Calculated properties

- PdScAs [P21/m]: DFT (r2SCAN) N(EF) 0.12 per eV per atom
- AuAgCu2 [Cm]: DFT (r2SCAN) N(EF) 0.29 per eV per atom
- PuPa2Sr3As6 [C2/m]: r2SCAN+rVV10 N(EF) 0.59 per eV per atom
- Sc3TiZn4 [P4/mmm]: DFT (r2SCAN) N(EF) 0.60 per eV per atom
- Ga2Zr2Sc [P4/mbm]: DFT (r2SCAN) N(EF) 0.80 per eV per atom
- Al2V3 [C2/c]: DFT (r2SCAN) N(EF) 0.78 per eV per atom
- Ga5Ag2Mg [Pbam]: DFT (r2SCAN) N(EF) 0.31 per eV per atom
- Fe4HfSi2 [Pnnm]: DFT (r2SCAN) N(EF) 0.42 per eV per atom
- Ti2Mn2CoS8 [C2/m]: DFT (r2SCAN) N(EF) 0.25 per eV per atom
- Ni5BaP2 [Immm]: DFT (r2SCAN) N(EF) 0.70 per eV per atom
- Ti3GaC [Cmcm]: DFT (r2SCAN) N(EF) 0.63 per eV per atom
- Cr6Mo2V [C2/m]: DFT (r2SCAN) N(EF) 0.34 per eV per atom